DFT results

At the r2SCAN level, HgCd3SSe3 in P3m1 shows an elastic stiffness c13 of 38.36 GPa, an elastic stiffness c33 of 84.98 GPa, an elastic stiffness c44 of 12.38 GPa, a ν_VRH of 0.373, an isotropic aggregate VP of 3.503 km/s and an isotropic aggregate VS of 1.579 km/s.
According to r2SCAN, Tl2TeO4 in I4/mmm has an elastic stiffness c13 of 30.68 GPa, an elastic stiffness c33 of 35.68 GPa, an elastic stiffness c44 of 5.27 GPa and a ν_VRH of 0.296.
At the PBEsol level, AgPt4CoRu2 in P4/mmm shows an elastic stiffness c13 of 197.4 GPa, an elastic stiffness c33 of 363.9 GPa, an elastic stiffness c44 of 124.4 GPa, a highest spin magnetic moment among all atomic sites of 1.910 Bohr magnetons, a ν_VRH of 0.315 and an isotropic aggregate VP of 4.893 km/s.
According to PBEsol, BiCaBaBr in R-3m has an elastic stiffness c13 of 20.93 GPa, an elastic stiffness c33 of 37.88 GPa, an elastic stiffness c44 of 18.18 GPa, a ν_VRH of 0.306, an isotropic aggregate VP of 3.018 km/s and an isotropic aggregate VS of 1.597 km/s.
At the r2SCAN level, Ba4AsTe2I in I4/mmm shows an elastic stiffness c13 of 10.26 GPa, an elastic stiffness c33 of 58.41 GPa, an elastic stiffness c44 of 11.23 GPa, a ν_VRH of 0.258, an isotropic aggregate VP of 3.236 km/s and an isotropic aggregate VS of 1.849 km/s.
At the r2SCAN level, CdPt2Sc in P4/mmm shows an elastic stiffness c13 of 108.8 GPa, an elastic stiffness c33 of 250.5 GPa, an elastic stiffness c44 of 63.64 GPa and a ν_VRH of 0.352.
According to r2SCAN, InGaFe6 in P4/mmm has an elastic stiffness c13 of 128.7 GPa, an elastic stiffness c33 of 169.7 GPa, an elastic stiffness c44 of 112.2 GPa, a highest spin magnetic moment among all atomic sites of 2.695 Bohr magnetons and a ν_VRH of 0.342.
At the PBEsol level, CaLiP in P63/mmc shows an elastic stiffness c13 of 26.29 GPa, an elastic stiffness c33 of 78.27 GPa, an elastic stiffness c44 of 46.38 GPa, a ν_VRH of 0.174, an isotropic aggregate VP of 6.979 km/s and an isotropic aggregate VS of 4.385 km/s.
At the r2SCAN level, PtMoHf2 in P4/mmm shows an elastic stiffness c13 of 118.4 GPa, an elastic stiffness c33 of 303.9 GPa, an elastic stiffness c44 of 61.01 GPa, a ν_VRH of 0.334, an isotropic aggregate VP of 4.290 km/s and an isotropic aggregate VS of 2.144 km/s.
At the r2SCAN level, GaFe7 in I4/mmm shows an elastic stiffness c13 of 136.3 GPa, an elastic stiffness c33 of 220.8 GPa, an elastic stiffness c44 of 99.75 GPa, a highest spin magnetic moment among all atomic sites of 2.710 Bohr magnetons, a ν_VRH of 0.345 and an isotropic aggregate VP of 5.530 km/s.
According to PBEsol, Cu2BiLaO4 in P-3m1 has an elastic stiffness c13 of 87.84 GPa, an elastic stiffness c33 of 198.9 GPa, an elastic stiffness c44 of 8.36 GPa, a ν_VRH of 0.405, an isotropic aggregate VP of 4.637 km/s and an isotropic aggregate VS of 1.851 km/s.
According to r2SCAN, AuCuSr4As2 in P4/mmm has an elastic stiffness c13 of 16.86 GPa, an elastic stiffness c33 of 98.27 GPa, an elastic stiffness c44 of 21.62 GPa, a ν_VRH of 0.239, an isotropic aggregate VP of 3.753 km/s and an isotropic aggregate VS of 2.199 km/s.
At the GAM level, Ga2Al4AsP5 in P3m1 shows an elastic stiffness c13 of 34.61 GPa, an elastic stiffness c33 of 166.9 GPa, an elastic stiffness c44 of 46.45 GPa, a ν_VRH of 0.228, a Vickers hardness HV from an empirical formula of 7.907 GPa and an isotropic aggregate VP of 6.899 km/s.
According to r2SCAN, AuZn2Ag in P4/mmm has an elastic stiffness c13 of 115.1 GPa, an elastic stiffness c33 of 127.3 GPa, an elastic stiffness c44 of 57.45 GPa and a ν_VRH of 0.403.
According to PBEsol, kesterite ZnAg2SiS4 has an elastic stiffness c13 of 63.64 GPa, an elastic stiffness c33 of 86.22 GPa, an elastic stiffness c44 of 24.40 GPa, a ν_VRH of 0.370, an isotropic aggregate VP of 4.751 km/s and an isotropic aggregate VS of 2.155 km/s.
At the PBEsol level, Lu2InGaC2O2 in P3m1 shows an elastic stiffness c13 of 91.43 GPa, an elastic stiffness c33 of 268.8 GPa, an elastic stiffness c44 of 63.42 GPa, a ν_VRH of 0.268, an isotropic aggregate VP of 5.451 km/s and an isotropic aggregate VS of 3.071 km/s.
At the PBEsol level, Sr2AsCl in R-3m shows an elastic stiffness c13 of 19.26 GPa, an elastic stiffness c33 of 39.22 GPa, an elastic stiffness c44 of 18.89 GPa, a ν_VRH of 0.247, an isotropic aggregate VP of 3.775 km/s and an isotropic aggregate VS of 2.188 km/s.
According to PBEsol, V3Hf3GeSi2 in P-62m has an elastic stiffness c13 of 136.4 GPa, an elastic stiffness c33 of 218.9 GPa, an elastic stiffness c44 of 120.2 GPa, a highest spin magnetic moment among all atomic sites of 0.462 Bohr magnetons, a ν_VRH of 0.287 and an isotropic aggregate VP of 5.436 km/s.
At the PBEsol level, Mn4GeTe5 in R-3m (remark: not the ground state) shows an elastic stiffness c13 of 29.19 GPa, an elastic stiffness c33 of 72.89 GPa, an elastic stiffness c44 of 42.69 GPa, a highest spin magnetic moment among all atomic sites of 4.167 Bohr magnetons, a ν_VRH of 0.208 and an isotropic aggregate VP of 3.548 km/s.
According to r2SCAN+rVV10, VHfS2Se2 in P-3m1 has an elastic stiffness c13 of 9.11 GPa, an elastic stiffness c33 of 38.85 GPa, an elastic stiffness c44 of 13.54 GPa, a highest spin magnetic moment among all atomic sites of 1.361 Bohr magnetons and a ν_VRH of 0.301.
At the r2SCAN level, Cd3MgSe3Te in P3m1 shows an elastic stiffness c13 of 33.76 GPa, an elastic stiffness c33 of 77.38 GPa, an elastic stiffness c44 of 13.05 GPa, a ν_VRH of 0.357, an isotropic aggregate VP of 3.659 km/s and an isotropic aggregate VS of 1.724 km/s.
According to PBEsol, Ga4Ir2Mn in R-3m has an elastic stiffness c13 of 104.5 GPa, an elastic stiffness c33 of 267.4 GPa, an elastic stiffness c44 of 46.31 GPa, a highest spin magnetic moment among all atomic sites of 3.159 Bohr magnetons, a ν_VRH of 0.354 and an isotropic aggregate VP of 4.585 km/s.
According to PBEsol, Au2BiSe in R-3m has an elastic stiffness c13 of 89.95 GPa, an elastic stiffness c33 of 102.2 GPa, an elastic stiffness c44 of 46.04 GPa, a ν_VRH of 0.404, an isotropic aggregate VP of 3.098 km/s and an isotropic aggregate VS of 1.241 km/s.
At the PBEsol level, CuRuTi in I4mm shows an elastic stiffness c13 of 152.4 GPa, an elastic stiffness c33 of 249.1 GPa, an elastic stiffness c44 of 68.95 GPa, a ν_VRH of 0.341, an isotropic aggregate VP of 5.745 km/s and an isotropic aggregate VS of 2.819 km/s.